1. ScCuSn (space group P63mc, No. 186): HSE06 calculated density 6.56 g/cm³, decomposition energy (negative if stable) -116 meV/atom
2. Nb4NiP (space group I422, No. 97): r2SCAN+rVV10 calculated density 8.24 g/cm³, cohesive energy 6.53 eV per atom, electronic DOS g(EF) 0.608 per eV per atom